DFT results

When beta-copper divanadate (space group #15) is calculated with r2SCAN, the highest phonon frequency ω_max is 1006 cm⁻¹, the maximum longitudinal phonon frequency at the Gamma point is 1006 cm⁻¹, the phonon band center is 386 cm⁻¹, the first-moment Debye temperature is 740 K, the largest phonon band gap is 82 cm⁻¹ and the zero-point vibrational energy is 71.7 meV per atom.